Calculated properties

compound & symmetry & system & theory & remark & result & measured \\
\hline
AsC$_{2}$Hf$_{4}$S & No. 187 & (11$\bar{2}$0) surface plane, 5.0 Å slab & DFT (r2SCAN) & - & work function 3.65 eV & - \\
zircon (O$_{4}$SiZr) & - & Lu incorporated on the Zr sublattice (Lu$_{Zr}$), on 1 of 8 sublattice sites & B1WC & - & calculated max. energy gap near E$_{F}$ 5.856 eV; calculated energy gap between occupied and unoccupied states 0.000 eV & undoped O4SiZr (body-centred tetragonal, I41/amd): band gap = 6.5 eV (approximate experimental value) \\
O$_{7}$SeTe$_{2}$ & No. 31 & two-dimensional structure, 2-layer & rVV10 & - & electron effective mass 1.38 m_0 & - \\
KN$_{2}$Ta & No. 122 & (110) surface plane, 8.2 Å slab & SCAN+rVV10 & - & ionisation energy 3.65 eV & - \\
LaScSe$_{4}$Tl$_{2}$ & No. 10 & Cd incorporated on the Tl sublattice (Cd$_{Tl}$) (site 2 of 2), on 1 of 8 sublattice sites & DFT (r2SCAN) & - & cell length a 7.257 Å; b 4.178 Å; unit-cell edge length c 7.982 Å; average bond length at the dopant site (6 nearest neighbors) 3.139 Å; volume change per atom -1.469 % & - \\
FrPbSb & No. 12 & (110) surface plane, 8.6 Å slab & PET-MAD-S 1.6 (machine-learned potential) & - & γ$_{surf}$ 0.28 J m⁻² & - \\
AgScSeSrTe$_{2}$ & No. 36 & - & r2SCANh & - & median energy of optical transitions 4.697 eV & - \\
rocksalt CdS & No. 225 & Gd incorporated on the Cd sublattice (Gd$_{Cd}$), on 1 of 16 sublattice sites & optPBE-vdW & doubtful & ΔE$_{sub}$ -3.87 eV & - \\
AgAl$_{6}$ & No. 139 & - & DFT (r2SCAN) & - & volume 16.1 A^3/atom & - \\
AgBrCl & No. 11 & two-dimensional structure, 2-layer & r2SCAN+D3(BJ) & - & cleavage energy E$_{cl}$ 0.25 J m⁻² & - \\
Bi$_{2}$S$_{2}$Te & No. 160 & two-dimensional structure, number of layers: 1 & GW (G0W0@r2SCAN) & - & calculated band gap E$_{g}$ 1.92 eV & - \\
BLa$_{2}$Pd$_{6}$ & No. 164 & neutral B self-interstitial (B$_{i}$), 27-atom host supercell, chemical potentials taken from the elemental phases & PET-OMat-S (machine-learned potential) & - & formation enthalpy 1.52 eV & - \\
Au$_{7}$Cu$_{2}$ & No. 189 & Zn incorporated on the Au sublattice (Zn$_{Au}$) (12-fold site), on 1 of 21 sublattice sites & BEEF-vdW & - & ΔE$_{sub}$ -0.51 eV & - \\
La2ScTiO6 & P21/c & (010) surface, 8.5 Å film & HSEsol & - & max. atomic spin moment m$_{s}$ 0.710 μB & - \\
HgS$_{5}$Se$_{2}$Zn$_{6}$ & No. 160 & neutral vacant S site (Va$_{S}$) (site 1 of 5), 42-atom host supercell, chemical potentials taken from the elemental phases & DFT (PBEsol) & - & formation enthalpy 3.69 eV & - \\
LaPdPt$_{4}$ & No. 191 & - & r2SCAN-L & - & density of states within about 0.4 eV of the Fermi energy 0.688 states/eV per atom & - \\